DFT results

We ran r2SCAN on Sc2Mn4Ga3C3 (C2/c) and found that its Ga 4p orbital occupancy per atom is 2.5, its centroid of the occupied Ga 4p PDOS (E_F = 0) is -3.76 eV, its C 2p orbital occupancy per atom is 3.4 and its centroid of the occupied C 2p PDOS (E_F = 0) is -4.35 eV.